DFT results

1. BaSb2Zn2 in P-3m1: HSE06 (remark: doubtful: it includes the strain energy of another functional's geometry) formation energy -0.6 eV per atom
2. BaCaSn in Pnma: PET-OMat-S (machine-learned potential) formation energy -0.7 eV per atom